First-principles data

PET-OMat-S (machine-learned potential) gives MoP (space group P-6m2) (+2.4% biaxial strain in the (0001) plane) a softest optical mode frequency at q = 0 (negative if unstable) of 344.9 cm-1.
r2SCAN gives CoVSi (space group No. 216) (+3% biaxial strain in the (001) plane, other dimensions held) (remark: without LO-TO splitting) a maximum zone-center phonon frequency (no LO-TO splitting) of 351 cm-1.